1. trigonal Sc5ZrN4 (space group P-3m1): r2SCAN+rVV10 magnetization M 0.00 μ_B/atom
2. LaCo2Al9 (space group P6/mmm): GGA-PBEsol magnetization M 0.00 μ_B/atom